Simulation summary

hybrid DFT (HSE06) predicts that a vacancy on the C site near the SiO$_{2}$-on-4H-SiC(1$\bar{1}$00) interface (2.0 Å past interface 1 into 4H-SiC, position bonded to 4 silicon atoms) (remark: one site in one model; shallow levels aren't counted; the defect moves or rebonds away from this site; includes a wider rearrangement of the stack) has a stable charge state q at E$_{F}$ = E$_{V}$ (4H-SiC) of 2 e and a thermodynamically stable charge state with the Fermi level at the 4H-SiC CBM of -2 e.

TASK gives Cl added to a threefold-coordinated C atom (bonded to three Si) near the 4H-SiC(0001)–Al$_{2}$O$_{3}$ interface (distance from interface 2 1.0 Å, within 4H-SiC, (000$\bar{1}$) C-face in contact with Al$_{2}$O$_{3}$) (remark: one site in one model; shallow levels aren't counted; a lower structure may be missing; includes a wider rearrangement of the stack; involves a charge that breaks a bond of the interface's own; the carrier is trapped on other atoms nearby) a stable charge state q at E$_{F}$ = E$_{V}$ (4H-SiC) of 0.00 e and a thermodynamically stable charge state with the Fermi level at the 4H-SiC CBM of -2 e.